{"formula": "rutile TiO2 with 1 Ti replaced by Sr and 2 O by F in a supercell of 16 formula units", "case": "space group P1, lowest-energy configuration sampled, fully relaxed at zero pressure, a ≤ b in the parent rutile frame", "xc": "DFT (LDA)", "remark": "not checked against measurements; the rutile cell can't hold a distortion that may lower it; undoped rutile TiO2 comes out much too soft; includes local shifts around the defects", "average polar displacement of Ti along a [Å]": 0.002, "average Ti polar off-centering along b [Å]": 0.027, "average polar displacement of Ti along c [Å]": 0.000}
{"formula": "perovskite CaTiO3", "case": "(111) film at +2% biaxial strain, space group Pc, pseudocubic axes a ≤ b ≤ c", "xc": "DFT-PBEsol", "remark": "not checked against measurements", "average polar displacement of Ti along a [Å]": 0.041, "average Ti polar off-centering along b [Å]": 0.041, "average polar displacement of Ti along c [Å]": 0.086}
{"formula": "Pb-substituted rutile TiO2 (16-f.u. supercell, 1 Pb_Ti, 1 oxygen vacancy)", "case": "lowest in energy of the arrangements tried, relaxed to σij = 0, Cm space group, indexed on the ideal rutile cell with a ≤ b", "xc": "DFT (LDA)", "remark": "not checked against measurements; the rutile cell is partly reconstructed; the rutile cell can't hold a distortion that may lower it; undoped rutile TiO2 comes out much too soft; includes local shifts around the defects", "average polar displacement of Ti along a [Å]": 0.003, "average Ti polar off-centering along b [Å]": 0.003, "average polar displacement of Ti along c [Å]": 0.034}
{"formula": "anatase TiO2 co-doped with 1 In and 1 P on Ti sites per 8 formula units", "case": "lowest-energy arrangement identified, unstressed, Cm, a ≤ b in the ideal anatase setting", "xc": "DFT-PBEsol", "remark": "not checked against measurements; includes local shifts around the defects", "average polar displacement of Ti along a [Å]": 0.000, "average Ti polar off-centering along b [Å]": 0.021, "average polar displacement of Ti along c [Å]": 0.024}
{"formula": "Ruddlesden-Popper Sr4Ti3O10 with 2 La for Sr and 2 Al for Ti in 2 formula units", "case": "lowest arrangement found, stress-free, space group P1, the ideal Ruddlesden-Popper cell's axes a ≤ b", "xc": "DFT (LDA)", "remark": "not checked against measurements; functionals disagree on whether it's polar; its symmetry isn't settled; includes local shifts around the defects", "average polar displacement of Ti along a [Å]": 0.000, "average Ti polar off-centering along b [Å]": 0.000, "average polar displacement of Ti along c [Å]": 0.014}
{"formula": "Sc/V co-substituted rutile TiO2 (1 Sc and 1 V per 8 f.u., each replacing one Ti)", "case": "space group P1, lowest-energy configuration sampled, fully relaxed at zero pressure, a ≤ b in the parent rutile frame", "xc": "DFT-PBEsol", "remark": "not checked against measurements; undoped rutile TiO2 comes out much too soft; includes local shifts around the defects", "average polar displacement of Ti along a [Å]": 0.007, "average Ti polar off-centering along b [Å]": 0.035, "average polar displacement of Ti along c [Å]": 0.015}
{"formula": "Ruddlesden–Popper (RP) compound Sr4Ti3O10", "case": "(001) film clamped to the lattice of SrRuO3, space group Cmc21, the ideal Ruddlesden-Popper cell's axes a ≤ b", "xc": "DFT-PBEsol", "remark": "not checked against measurements; functionals disagree on whether it's polar; its symmetry isn't settled", "average polar displacement of Ti along a [Å]": 0.010, "average Ti polar off-centering along b [Å]": 0.010, "average polar displacement of Ti along c [Å]": 0.000}
{"formula": "Al-substituted rutile TiO2 (8-f.u. supercell, 4 Al_Ti, 2 oxygen vacancies)", "case": "space group P1, lowest-energy configuration sampled, fully relaxed at zero pressure, a ≤ b in the parent rutile frame", "xc": "r2SCAN+rVV10", "remark": "not checked against measurements; the rutile cell is probably only metastable; undoped rutile TiO2 comes out much too soft; includes local shifts around the defects", "average polar displacement of Ti along a [Å]": 0.051, "average Ti polar off-centering along b [Å]": 0.075, "average polar displacement of Ti along c [Å]": 0.067, "ionic polarization P_ion (nominal charges) [μC/cm2]": 9.9}